Computed values

When Ni$_{2}$HfGa (P6$_{3}$/mmc) is calculated with DFT-r2SCAN, the average QTAIM charge of Ni is -0.86 e, the average QTAIM charge of Hf is 1.70 e and the average QTAIM charge of Ga is 0.01 e.
We ran DFT-r2SCAN on CuScSnSe$_{3}$ (P2$_{1}$/m) and found that its average QTAIM charge of Cu is 0.32 e, its average QTAIM charge of Sc is 1.78 e, its average QTAIM charge of Sn is 1.05 e and its average QTAIM charge of Se is -1.05 e.